Simulation summary

## 4H-SiC (P63mc), B on C's site next to B on Si's site, 4H polytype, charge -1, spin 1/2, on the hexagonal site of Si and the quasi-cubic site of C, about Cs symmetry, nucleus: C with 4 Si at 1.88 to 1.91 Å, 3.14 Å from the atom with the most spin, mean of 2 alike
DFT-HSE06 results
smallest-magnitude principal component of the carbon-13 HFC tensor: 5.99 MHz
¹³C hyperfine principal value A2 (intermediate in magnitude): 6.18 MHz
largest-magnitude principal component of the carbon-13 HFC tensor: 17.1 MHz
core-polarization correction to the ¹³C Fermi-contact hyperfine coupling: -3.97 MHz

## C (Fd-3m), Cl on C's site, charge 0, spin 3/2, about C2v symmetry, nucleus: C with 4 C at 1.52 to 1.55 Å, 2.3 Å from the atom with the most spin, mean of 2 alike
DFT-HSE06 results
remark: the ground state is unsure
smallest-magnitude principal component of the carbon-13 HFC tensor: 8.25 MHz
¹³C hyperfine principal value A2 (intermediate in magnitude): 8.44 MHz
largest-magnitude principal component of the carbon-13 HFC tensor: 10.7 MHz
core-polarization correction to the ¹³C Fermi-contact hyperfine coupling: -0.39 MHz

## alpha-aluminum(III) oxide (R-3c, no. 167), pair made of N substituting for O and C substituting for O, charge +1, spin 1, about C1 symmetry, nucleus: C with 1 N at 1.37 Å and 3 Al at 2.02 to 2.14 Å, part of the defect and with the most spin
DFT-HSE06 results
remark: the ground state is unsure
smallest-magnitude principal component of the carbon-13 HFC tensor: -28.8 MHz
¹³C hyperfine principal value A2 (intermediate in magnitude): 43.5 MHz
largest-magnitude principal component of the carbon-13 HFC tensor: 64.1 MHz
core-polarization correction to the ¹³C Fermi-contact hyperfine coupling: -61.2 MHz

## 2H-aluminium nitride, pair made of a vacancy on the N sublattice and C substituting for N, charge +3, spin 1/2, about Cs symmetry, nucleus: C with 4 Al at 1.89 to 2.08 Å, part of the defect and with the most spin
DFT-HSE06 results
smallest-magnitude principal component of the carbon-13 HFC tensor: -28.6 MHz
¹³C hyperfine principal value A2 (intermediate in magnitude): -33.4 MHz
largest-magnitude principal component of the carbon-13 HFC tensor: 136 MHz
core-polarization correction to the ¹³C Fermi-contact hyperfine coupling: -64.8 MHz